First-principles data

With GGA-PBEsol, we obtain for orthorhombic SrNiOTe (space group Cmcm) (remark: without LO-TO splitting) a maximum zone-center phonon frequency (no LO-TO splitting) of 514 1/cm.

Calculations on trigonal ordered In0.5Al0.5N (space group P3m1) (+4.5% biaxial strain parallel to (0001), zero out-of-plane strain) with GGA-PBEsol yield a calculated Eg (direct) of 0.601 eV. In the lab, In0.5Al0.5N (alloy, wurtzite, P63mc) shows an optical gap of 2.56 eV (film, sputtered on sapphire, degenerate n-type 10^20-10^21 cm-3, Burstein-Moss shifted).